First-principles data

Calculations on monoclinic Sr2Mg3H10 in C2/m, no. 12 with r2SCAN meta-GGA yield a magnetization M of 0.00 μB per atom.
Calculations on wurtzite HgSe in P63mc with DFT (PBEsol) yield a crystal density of 8.04 g/cm³, a formation energy with respect to competing phases of 6 meV atom⁻¹ and a density of states at the Fermi level of 0.01 per eV per atom. When HgSe (tiemannite, F-43m) is measured, the density is 8.39 g/cm³.
Calculations on monoclinic AlNbO4 with r2SCAN meta-GGA yield a ΔH_f of -3.04 eV/atom.
With r²SCAN+DMFT at 600 K with no U on the anions, we obtain for monoclinic ordered Hf0.25Ti0.75O2 in P2/c, no. 13 (double counting: following, bands: r2scan, kelvin: 600) a magnetic-ion contribution to the states at the poorer edge of the DMFT gap (0 if there is no gap or a wide band sets it) of 0.00 %.